Calculated properties

NaLi2Sb [Fm-3m] was studied in r²SCAN, where its harmonic mean of the directional hole effective masses equals 0.275 mₑ.